First-principles data

When the gas-phase silylation CoCp2 + SiH4 → Co(SiH3)Cp + CpH is calculated with PBE0-D3(BJ)//ωB97X-D3(BJ) (remark: not checked against measurements), the activation enthalpy at 298 K (from separated reactants, quartet path) is 135.1 kJ/mol.
When gaseous i-C4H10 (name: isobutane) is calculated with ωB97X-D3(BJ), the C-H bond length is 1.102 Å and the C-C bond length is 1.531 Å.
We ran ωB97M-V//ωB97X-D3(BJ) on cleavage of the InI2–I bond in gas-phase InI3 (remark: not checked against measurements) and found that its bond dissociation energy at 0 K is 2.50 eV.
When gaseous CrOBr (name: bromooxochromium) is calculated with binary-encounter-Bethe (BEB) theory on Hartree-Fock orbitals with an ωB97M-V threshold (remark: not checked against measurements; its ionization threshold is unsure; Hartree-Fock's electronic state may differ from DFT's), the electron-impact ionization rate coefficient (Maxwellian electrons, kT = 2 eV) is 2.6e-16 m³/s, the electron-impact ionization rate coefficient (Maxwellian electrons, kT = 3 eV) is 2.1e-15 m³/s, the electron-impact ionization rate coefficient (Maxwellian electrons, kT = 5 eV) is 1.3e-14 m³/s and the electron-impact ionization rate coefficient (Maxwellian electrons, kT = 10 eV) is 6.2e-14 m³/s.
When Ti:HfO2 in the non-polar Pbcn phase, 6.25% Ti on cation sites (in-plane lattice fixed to the polar phase's (001) plane at -1% biaxial strain, most stable orientation of this phase, one Hf30Ti2O64 special quasirandom structure) is calculated with DFT (PBEsol) (remark: not checked against measurements), the shortest edge of the pseudocubic cell is 4.949 Å, the middle edge of the pseudocubic cell is 5.167 Å and the longest edge of the pseudocubic cell is 5.653 Å.
When a single Ni_Si defect 4.5 Å beneath the Si-terminated CoSi2(111) surface is calculated with rev-vdW-DF2, the height of Ni above the clean surface's top atoms is -4.53 Å, the displacement of Ni from the lattice site is 0.00 Å, the distance from Ni to the nearest Co is 2.32 Å, the distance from Ni to the nearest Si is 2.66 Å, the Bader charge of Ni is -0.02 e and the largest displacement of a host atom is 0.03 Å.
When the gas-phase dissociative electron attachment e⁻ + PH2(iPr) → PH(iPr)⁻ + H is calculated with r2SCAN-D4//ωB97X-D3(BJ) (remark: not checked against measurements), the thermochemical threshold energy at 0 K is 2.37 eV.
When a free-standing (10-10) film of 7 cation layers cut from wurtzite (P63mc) GaN (bare) is calculated with r2SCAN+rVV10 (remark: not checked against measurements), the surface energy (mean of both faces) is 2.10 J/m², the energy relative to the bulk wurtzite (P63mc) phase is 308.8 meV per cation and the magnitude of the difference between its faces' vacuum levels is 0.00 eV.
We ran ωB97M-V//ωB97X-D3(BJ) on the gas-phase dissociation Nb(NtBu)Cl3⁻ → NbCl3⁻ + NtBu (remark: not checked against measurements) and found that its dissociation energy at 0 K is 5.07 eV.
We ran B2GP-PLYP-D3(BJ)//ωB97X-D3(BJ) on gaseous Ir(PH3)⁺ (triplet, cation of: (phosphine)iridium) (remark: the singlet is spin-contaminated, so the true gap is probably about twice this) and found that its electronic energy of the singlet relative to the triplet is 0.26 eV.
When the reaction NbF5* → NbF4* + F* on Si-terminated NbSi2(10-12) is calculated with rev-vdW-DF2 (remark: this method puts whole depositions too far uphill), the reaction energy (each species adsorbed separately) is -0.71 eV.
When wurtzite Al0.75Sc0.25N with Gd on 12.5% of the cation sites (stress-free, one quasi-random Al30Sc12Gd6N48 cell, single domain) is calculated with DFT (r2SCAN) (remark: not checked against measurements), the elastic constant C11 is 269 GPa, the elastic constant C12 is 140 GPa, the elastic constant C13 is 123 GPa, the elastic constant C33 is 211 GPa and the elastic constant C44 is 91 GPa.
We ran r2SCAN+rVV10//rev-vdW-DF2 on the reaction CH3CCHCCH2* → CH3CCHCCH* + H* on Co/Si-terminated CoSi(100) (remark: not checked against measurements; the slab's lower magnetic state isn't used) and found that its reaction energy (each species adsorbed separately) is -0.09 eV.
When the reaction Ni(dmap)* + H* → Ni* + Hdmap* on Al/Ni-terminated NiAl(110) (Hdmap: 1-dimethylamino-2-propanol, dmap: 1-dimethylamino-2-propoxide) is calculated with harmonic transition-state theory on r2SCAN+rVV10//rev-vdW-DF2 (remark: the same calculation in rev-vdW-DF2 missed its lab check on barriers), the log10 of the forward rate constant in s⁻¹ (200 °C, per site at unit coverages) is -7.3, the log10 of the forward rate constant in s⁻¹ (300 °C, per site at unit coverages) is -3.8, the log10 of the forward rate constant in s⁻¹ (400 °C, per site at unit coverages) is -1.3 and the log10 of the backward rate constant in s⁻¹ (300 °C, per site at unit coverages) is 9.9.
When the reaction PhCOOH → C7H5O2* + H* (by C-H scission; PhCOOH = benzoic acid) on Cu (111), bare (in-plane cell area 0.88 nm²) is calculated with rev-vdW-DF2//r2SCAN+rVV10 (remark: r2SCAN+rVV10 missed its lab check on barriers), the activation barrier (from the adsorbed state) is 1.66 eV and the transition-state energy (relative to the separated reactants) is 1.00 eV.
When the reaction H* + H* → H2(g) (recombinative desorption) at two bonded surface atoms (Ga-H and N-H) on Al0.25Ga0.75N (10-10) surface, otherwise clean (in-plane supercell area 1.29 nm²) is calculated with transition-state theory on RPBE//r2SCAN+rVV10 (remark: r2SCAN+rVV10 missed its lab check on barriers; one random arrangement of the alloy), the log10 of the rate constant of crossing the barrier in s⁻¹ (700 °C) is 1.5, the log10 of the rate constant of crossing the barrier in s⁻¹ (900 °C) is 3.5 and the log10 of the rate constant of crossing the barrier in s⁻¹ (1100 °C) is 5.0.